First-principles data

When Al1 As2 Ga3 In2 Sb4 (C222) is calculated with SevenNet-l3i5 (machine-learned potential) (remark: doubtful: the cell and its end members may not have kept one structure), the formation energy referenced to the C222 phases of In3Ga3As2Sb4 and Al3Ga3As2Sb4 is 5.897 meV/atom.